Formula & Symmetry & expt. & Theory & Remark & Result \\
\hline
RbMnBr3 & P63/mmc & ordered moment = 3.6 μB (CsNiCl3 type, for Mn, extrapolated to 0 K, neutron diffraction) & PBEsol & not the ground state & C11 29.15 GPa; C12 10.60 GPa; C13 6.32 GPa; C33 38.28 GPa; C44 -1.62 GPa; maximum local spin moment 4.451 Bohr magnetons \\
Hf$_{2}$RhZn & #123 & - & SevenNet-0 (machine-learned potential) & - & C11 119.1 GPa; C12 132.6 GPa; C13 119.8 GPa; C33 132.8 GPa; C44 18.68 GPa \\
Ga$_{2}$SnBi$_{2}$ & #139 & - & MACE-MPA-0 (machine-learned potential) & - & C11 36.39 GPa; C12 40.24 GPa; C13 36.83 GPa; C33 51.58 GPa; C44 -6.61 GPa \\
LaPd4Sn2 & I4/mcm & - & PET-OMat-S (machine-learned potential) & - & C11 133.1 GPa; C12 100.3 GPa; C13 98.96 GPa; C33 153.1 GPa; C44 33.14 GPa \\
Ag$_{2}$ZnSiO$_{4}$ & #82 & - & MACE-MPA-0+D3(BJ) (machine-learned potential) & doubtful: the cell is unstable against strain in DFT & C11 119.0 GPa; C12 119.7 GPa; C13 92.36 GPa; C33 105.9 GPa; C44 -13.52 GPa \\
BaSr2Fe2O6 & I4/mmm & - & rigid-ion Morse (force field) & not the ground state & C11 123.5 GPa; C12 137.4 GPa; C13 55.95 GPa; C33 168.3 GPa; C44 42.51 GPa \\
LaAgSe$_{2}$O$_{8}$ & #164 & - & SevenNet-0 (machine-learned potential) & - & C11 62.76 GPa; C12 50.82 GPa; C13 34.96 GPa; C33 61.20 GPa; C44 -1.61 GPa; highest zone-center phonon frequency of the computed cell 835.6 cm^-1 \\
AgBC$_{4}$P$_{4}$ & #215 & - & PBEsol & - & C11 33.14 GPa; C12 33.71 GPa; C44 0.75 GPa; highest zone-center phonon frequency of the computed cell 1479 cm^-1 \\
NaLiCuF$_{6}$ & #149 & - & PBEsol & doubtful: the cell is unstable against strain in DFT & C11 12.20 GPa; C12 82.59 GPa; C13 20.43 GPa; C33 40.93 GPa; C44 14.67 GPa \\
Sc$_{2}$Zn$_{2}$O$_{5}$ & #164 & - & rigid-ion Morse (force field) & - & C11 180.9 GPa; C12 231.4 GPa; C13 33.36 GPa; C33 96.63 GPa; C44 18.87 GPa \\
SrNiS$_{3}$ & #194 & - & PBEsol & doubtful: the cell is unstable against strain in DFT & C11 60.35 GPa; C12 44.09 GPa; C13 39.84 GPa; C33 71.58 GPa; C44 -21.39 GPa \\
Fe$_{2}$PdB$_{2}$ & #127 & - & SevenNet-l3i5 (machine-learned potential) & - & C11 354.3 GPa; C12 240.1 GPa; C13 205.4 GPa; C33 246.9 GPa; C44 86.05 GPa \\
bismuth antimonate & #88 & - & HSE06 & doubtful: the cell is unstable against strain in DFT & C11 208.2 GPa; C12 143.2 GPa; C13 79.85 GPa; C33 171.5 GPa; C44 31.01 GPa \\
WPtNi$_{2}$ & #119 & - & EAM (force field) & - & C11 132.5 GPa; C12 249.8 GPa; C13 185.1 GPa; C33 296.8 GPa; C44 76.54 GPa \\
WCo$_{2}$Ni & #119 & - & EAM (force field) & - & C11 169.8 GPa; C12 285.6 GPa; C13 178.9 GPa; C33 245.3 GPa; C44 96.90 GPa \\
Mg$_{3}$YZn$_{3}$ & #176 & - & PET-OMat-S (machine-learned potential) & - & C11 44.66 GPa; C12 44.63 GPa; C13 40.02 GPa; C33 94.89 GPa; C44 24.89 GPa \\